Simulation summary

Q: What does PBEsol+DMFT give for a neutral P_{i} center in tetragonal Ba1 F1 Mn1 P1 [P4/nmm, tetragonal] (simulation box of 32 atoms)?
A: The largest paramagnetic-state d-shell local moment at long times is 2.335 μ_B and the highest instantaneous on-site magnetic moment of the d electrons is 2.882 μ_B.